Crystal, Space group, System, measured, Functional, Remark, Result
Ba3Sr3Pb2SbGe3, C2, -, -, r2SCAN meta-GGA, -, elastic Debye temperature 193.3 K
WMoSSe3, Pm, +1.6% uniaxial strain along [010], -, r2SCAN+D3(BJ), -, longest distance from Mo to its first shell of neighbours 2.537 Å; mean transverse strain -0.297 %
ZrB, Pnma, on the lattice of TiB, "unstrained ZrB (cubic, Fm-3m): band gap = 0 eV (a metal, no gap)", HSE06 hybrid DFT, -, calculated band gap 0.00 eV
RuPtCuAl6, P4mm, -, -, DFT (PBEsol), -, volume 16.7 Å³ per atom
ZrIn2Br6, No. 162, at 3 GPa, -, HSE06 hybrid DFT, -, calculated smallest direct gap 1.583 eV
AgPd4La, No. 216, -, -, r2SCAN meta-GGA, -, energy of formation -0.57 eV per atom
cubic FeCsO2, -, -, -, PBEsol+SOC, not the ground state, net moment 1.11 μB per atom
MnScC2, No. 129, -, -, r2SCAN meta-GGA, -, net moment 0.51 μB per atom
ZnPt4Co, No. 123, -, -, PET-OMat-S (machine-learned potential), without LO-TO splitting, top optical phonon 232 cm⁻¹
ZrSn2S4Se2, Cm, +2.4% uniaxial strain along [010], -, LAK, doubtful, hole mass (harmonic mean over directions) 1.100 m_e
LaMg5, F-43m, -, -, DFT (PBEsol), -, density of states within about 0.2 eV of the Fermi level 0.569 states/eV per atom; shear modulus (Hill average) 15.89 GPa; Young's modulus (Hill average) 41.64 GPa; elastic constant C11 47.52 GPa; elastic constant C12 31.15 GPa; elastic constant C44 24.73 GPa
zincblende magnesium selenide, -, +2.25% shear strain between [001] and [110], "unstrained MgSe (halite type, Fm-3m): refractive index = 2.48 (at 589 nm)", HSE06+BSE, -, refractive index at 589 nm with excitons 2.460